{"compound": "AlCo₃Hf₂", "space_group": "P6₃/mmc, #194", "method": "PBE", "formation enthalpy [eV per atom]": -0.49}
{"compound": "Ni₄SiGe₃", "space_group": "R3, #146", "method": "PBE", "volume per atom [Å³ per atom]": 12.8}
{"compound": "FeMnMo₂", "space_group": "P4/mmm, #123", "method": "PBEsol", "net magnetic moment μ [μB/atom]": 0.51}
{"compound": "2H-SiC", "space_group": "P63mc", "system": "+0.75% biaxial strain in the (0001) plane", "method": "r2SCAN", "calculated band gap E_g [eV]": 2.73, "lab value": "unstrained SiC (2H, P63mc): band gap = 3.2 eV"}
{"compound": "MoTi₃Si₄", "space_group": "Pmmm, #47", "method": "TPSS", "volume per atom [Å³ per atom]": 14.2}
{"compound": "Ge2SeTe", "system": "sheet", "method": "LDA", "CBM depth below vacuum [eV]": 3.96}
{"compound": "HfTi6C7", "space_group": "R-3m", "method": "PBE", "average DOS within approximately ±0.4 eV of the Fermi level [states/eV per atom]": 0.165}
{"compound": "CoRh", "space_group": "R-3m, #166", "system": "(11-20) biaxial strain, ε = -2%", "method": "PBEsol", "volume per atom [Å³ per atom]": 11.8}